Simulation summary

DFT (PBEsol) gives polar orthorhombic (Pca21) HfO2 with Tm on 12.5% of the cation sites and compensating vacancies on 3.12% of the O sites (unstressed, one Hf28Tm4O62 SQS, uniform polarization inversion, SA-type oxygen displacement across the cation planes, Pbcm structure on the path) (remark: not checked against measurements) an activation barrier for ferroelectric switching of 177.5 meV per formula unit, an energy of the polarization-reversed state with respect to the starting state, for a fixed dopant arrangement of 18.1 meV per formula unit and a half of the polarisation reversal 2P_s along the c-axis of 69.7 μC cm⁻².
DFT (PBEsol) predicts that wurtzite Al0.75Sc0.25N doped with O (6.25% of anion sites), charge-compensated by cation vacancies (2.08% of cation sites) (ε = -2% (biaxial), (0001) film, Al35Sc12N45O3 SQS supercell, collective wurtzite-to-wurtzite inversion via the layered-hexagonal geometry) (remark: not checked against measurements) has an activation barrier for ferroelectric switching of 382.4 meV per formula unit and an energy of the polarization-reversed state with respect to the starting state, for a fixed dopant arrangement of 9.3 meV per formula unit.
r²SCAN+rVV10 predicts that wurtzite AlN with Si on 6.25% of the cation sites and compensating vacancies on 2.08% of the cation sites ((0001) film at +2% biaxial strain, one quasi-random Al44Si3N48 cell, uniform polarization reversal through the layered hexagonal structure) (remark: not checked against measurements) has an activation barrier for ferroelectric switching of 270.4 meV per formula unit, an energy of the polarization-reversed state with respect to the starting state, for a fixed dopant arrangement of -0.3 meV per formula unit and a half of the polarisation reversal 2P_s along the c-axis of 127.3 μC cm⁻².
DFT (LDA) gives Pca2₁ Hf0.5Zr0.5O2 with 3.12% Al on cation sites and 1.56% H on anion sites (stress-free, single Zr16Hf15AlO63H special quasirandom structure, collective polarization reversal through the nonpolar tetragonal intermediate) (remark: not checked against measurements) an activation barrier for ferroelectric switching of 51.1 meV per formula unit, an energy of the polarization-reversed state with respect to the starting state, for a fixed dopant arrangement of 15.1 meV per formula unit and a half of the polarisation reversal 2P_s along the c-axis of 54.9 μC cm⁻².
r²SCAN+rVV10 predicts that Ce-doped wurtzite ZnO with Ce on 4.17% of cation sites and charge-compensating vacancies on 4.17% of cation sites (unstressed, one Zn44Ce2O48 SQS, +P to −P along the lowest unconstrained path located, 48 f.u. switched) (remark: not checked against measurements) has an activation barrier for ferroelectric switching of 61.1 meV per formula unit.
DFT (LDA) predicts that wurtzite GaN with Gd on 33.3% of the cation sites ((0001) film at +3% biaxial strain, one quasi-random Ga32Gd16N48 cell, lowest unconstrained path found for polarization reversal in 48 formula units) (remark: not checked against measurements) has an activation barrier for ferroelectric switching of 48.9 meV per formula unit.
r²SCAN+rVV10 predicts that wurtzite AlN with Hf on 6.25% of the cation sites and compensating vacancies on 2.08% of the cation sites ((0001) film at +2% biaxial strain, one quasi-random Al44Hf3N48 cell, uniform polarization reversal through the layered hexagonal structure) (remark: not checked against measurements) has an activation barrier for ferroelectric switching of 222.8 meV per formula unit, an energy of the polarization-reversed state with respect to the starting state, for a fixed dopant arrangement of 1.6 meV per formula unit and a half of the polarisation reversal 2P_s along the c-axis of 118.4 μC cm⁻².
HSE06 on r²SCAN+rVV10 geometries predicts that wurtzite GaN co-doped with Mg (25% of cation sites) and Sn (25% of cation sites) (σ = 0, Ga24Mg12Sn12N48 SQS (one configuration), homogeneous P reversal, wurtzite → h-BN-like → inverted wurtzite) (remark: not checked against measurements) has an activation barrier for ferroelectric switching of 292.8 meV per formula unit.
DFT (PBEsol) predicts that wurtzite AlN co-doped with Mg (8.33% of cation sites) and Hf (8.33% of cation sites) (ε = -2% (biaxial), (0001) film, Al40Mg4Hf4N48 SQS supercell, collective wurtzite-to-wurtzite inversion via the layered-hexagonal geometry) (remark: not checked against measurements) has an activation barrier for ferroelectric switching of 439.9 meV per formula unit, an energy of the polarization-reversed state with respect to the starting state, for a fixed dopant arrangement of 6.1 meV per formula unit and a half of the polarisation reversal 2P_s along the c-axis of 134.4 μC cm⁻².
HSE06 on r²SCAN+rVV10 geometries predicts that polar orthorhombic (Pca21) ZrO2 with Ce on 12.5% of the cation sites ((111) film at 0% biaxial strain, one quasi-random Zr28Ce4O64 cell, lowest unconstrained path found for polarization reversal in 32 formula units) (remark: not checked against measurements) has an activation barrier for ferroelectric switching of 22.3 meV per formula unit.
DFT (r2SCAN) predicts that La,V-codoped polar orthorhombic HfO2 (Pca2₁) with 3.12% La and 3.12% V on the cation sites (unstressed, one Hf30LaVO64 SQS, uniform polarization inversion, SA-type oxygen displacement across the cation planes, Pbcm structure on the path) (remark: not checked against measurements) has an activation barrier for ferroelectric switching of 165.4 meV per formula unit, an energy of the polarization-reversed state with respect to the starting state, for a fixed dopant arrangement of -0.3 meV per formula unit and a half of the polarisation reversal 2P_s along the c-axis of 73.9 μC cm⁻².
r²SCAN+rVV10 predicts that polar orthorhombic (Pca21) HfO2 with Ca on 6.25% of the cation sites and Nb on 12.5% of the cation sites (stress-free, one quasi-random Hf26Nb4Ca2O64 cell, uniform polarization reversal with the polar and spacer layers swapping roles) (remark: not checked against measurements; another path to the same state is lower) has an activation barrier for ferroelectric switching of 67.9 meV per formula unit.